{"formula": "SiCHCH₂ on the (101) face of Al/Cu-terminated θ-CuAl₂", "xc": "optB88-vdW//rev-vdW-DF2", "remark": "the same calculation in rev-vdW-DF2 missed its lab check", "formation energy taking CH₄(g), SiH₄(g) and H₂(g) as reference states [eV]": 2.26}
{"formula": "C₂H₅ adsorbed on CO-precovered Ir(111) with 7.8 CO per nm²", "case": "simulation cell of 1.03 nm² in the surface plane", "xc": "rev-vdW-DF2", "remark": "this method missed its lab check on clean surfaces; the layer rearranges into a higher form than its reference, and a lower one may exist", "energy of formation from CH₄(g) and H₂(g) [eV]": 1.30, "change in E_ads with respect to the pristine surface (positive = less strongly bound) [eV]": 0.52}
{"formula": "Ge monovacancy in the vicinity of the Si₀.₅Ge₀.₅(001)/SiO₂ interface with Si₀.₅Ge₀.₅ epitaxially strained to Si", "case": "9.1 Å deep on the Si₀.₅Ge₀.₅ side of interface 2, site with 2 Ge and 2 Si bonds, E_F = E_VBM(Si₀.₅Ge₀.₅), μ from Ge", "xc": "HISS", "remark": "one site in one model; a nearby site is lower; a lower state of another sort isn't counted; not converged with the cell's size; not checked against measurements", "defect formation energy in charge state -2 [eV]": 5.25}
{"formula": "SiBrCH₃ on Si-terminated Mo₅Si₃(110)", "xc": "rev-vdW-DF2", "remark": "this method missed its lab check", "E_f (vs. CH₄(g), SiH₄(g), HBr(g), H₂(g)) [eV]": -1.74}
{"formula": "interstitial oxygen close to the interface between Al₂O₃ and Al₀.₂₅Ga₀.₇₅N(0001)", "case": "0.9 Å into the amorphous Al2O3 from interface 1, the Ga face, (0001), of Al0.25Ga0.75N against Al2O3, bonded to 3 Al at charge +1, bonded to 3 Al at charge -2, Fermi level at the VBM of Al0.25Ga0.75N, against O2 molecules", "xc": "DFT-HSE06", "remark": "one site in one model; not checked against measurements", "defect formation energy in charge state -1 [eV]": 2.79, "defect formation energy in charge state -2 [eV]": 4.25}
{"formula": "SiH3 adsorbed on Mo(321) precovered with 3.6 N(CH3)2 per nm²", "case": "1.11 nm² cell", "xc": "optB88-vdW//rev-vdW-DF2", "remark": "the same calculation in rev-vdW-DF2 missed its lab check on clean surfaces; an adsorbed state may be short-lived", "energy of formation from SiH₄(g) and H₂(g) [eV]": -1.41, "change in E_ads with respect to the pristine surface (positive = less strongly bound) [eV]": 0.84}
{"formula": "Cl_i in a-In₂O₃", "case": "at a site hosting a chloride anion at q = -1, Cl coordinated to two In (2.46 Å, 2.93 Å), E_F = E_C, ½Cl₂ reference", "xc": "HISS", "remark": "a learned potential made the glass; not checked against measurements; one site in one model; includes a lasting rearrangement of the glass", "formation energy in charge state -1 [eV]": -0.66}
{"formula": "SiH₃SiH₂SiH₂ adsorbed on Si-terminated Mo₃Si(110) precovered with 5.9 I per nm²", "case": "simulation cell of 1.35 nm² in the surface plane", "xc": "rev-vdW-DF2", "remark": "this method missed its lab check on clean surfaces", "energy of formation from SiH₄(g) and H₂(g) [eV]": 0.22}